Calculated properties

Hf4CN3 in Cmmm (+1% (100) biaxial strain) was studied in PET-OMAD-S (machine-learned potential), where its volume per atom equals 11.7 Å³/atom.
Within EAM (force field), Cu3Al5 in Pm (-3.6% (001) biaxial strain) is found to have a volume per atom of 12.9 Å³/atom.